BiMg₂SrSb in Cmcm / HSE / formation energy from the elements -0.71 eV per atom
Ni₂RhSc in P4/mmm / GAM / atomic volume 14.0 Å³/atom